Crystal	Symmetry	Method	Remark	Energy of mixing ΔE_mix (reference states: FeCoPt6 and FeCoNi6, both in space group Fm-3m) [meV per atom]
FeCoNi2Pt4	I4/mmm	HISS	doubtful: the cell and its end members may not have kept one structure	-124.7
FeCoNi3Pt3	C2/m	r²SCAN	doubtful: the cell and its end members may not have kept one structure	-40.40